First-principles data

crystal, system, theory, remark, result
amorphous InGaZnO4 (cooled at 3 K/ps), "O atom (neighbours Ga at 1.88 Å (which has 4 O), Ga at 1.88 Å (5 O), In at 2.07 Å (5 O); 3.93 Å from the defect) at an O vacancy (charge 0; the missing O was bonded to 2 In, 1 Ga and 1 Zn; nearest metals Zn at 1.5 Å, In at 1.9 Å, Ga at 2.1 Å, In at 3.0 Å and Ga at 3.6 Å), 1 eV broadening, energy scale calibrated to ZnO's measured peak", r2SCAN with a full core hole, not checked against measurements; a learned potential made the glass; includes a lasting rearrangement of the glass, X-ray absorption cross-section σ at O K-edge peak 1 of 2 0.63 Mb; cross section at the 2nd of 2 maxima in the O K-edge NEXAFS 1.39 Mb
amorphous In-Ga oxide (In:Ga = 2:1), "O atom (neighbours In at 2.04 Å (which has 4 O), In at 2.14 Å (6 O), In at 2.22 Å (6 O)), defect-free, quenched sample 6, rearranged to a lower form, 1 eV broadening, energy scale calibrated to ZnO's measured peak", r2SCAN with a full core hole, not checked against measurements; a learned potential made the glass, X-ray absorption cross-section σ at O K-edge peak 1 of 3 1.03 Mb; cross section at the 2nd of 3 maxima in the O K-edge NEXAFS 0.73 Mb; O K-edge NEXAFS cross section at the 3rd of 3 maxima 0.43 Mb
amorphous GaZnO_x (Ga/Zn = 5/1), "O atom (neighbours Ga at 1.87 Å (which has 4 O), Ga at 1.95 Å (5 O), Ga at 2.02 Å (5 O)), melt-quench model no. 8, without defects, 1 eV smearing, energy calibration from the experimental ZnO peak position", r2SCAN with half a core hole, not checked against measurements; a learned potential made the glass, X-ray absorption cross-section σ at O K-edge peak 1 of 3 1.26 Mb; cross section at the 2nd of 3 maxima in the O K-edge NEXAFS 0.71 Mb; O K-edge NEXAFS cross section at the 3rd of 3 maxima 0.56 Mb
amorphous 2:1:3 indium-gallium-zinc oxide, "O atom (neighbours Zn at 2.02 Å (which has 5 O), In at 2.10 Å (5 O), In at 2.23 Å (6 O)), melt-quench model no. 4, without defects, 1 eV smearing, energy calibration from the experimental ZnO peak position", r2SCAN with a full core hole, not checked against measurements; a learned potential made the glass, X-ray absorption cross-section σ at O K-edge peak 1 of 3 0.92 Mb; cross section at the 2nd of 3 maxima in the O K-edge NEXAFS 0.78 Mb; O K-edge NEXAFS cross section at the 3rd of 3 maxima 0.70 Mb